When a sheet of BiSc3Se2Te3S is calculated with PBE, the formation energy per atom is -1.17 eV per atom.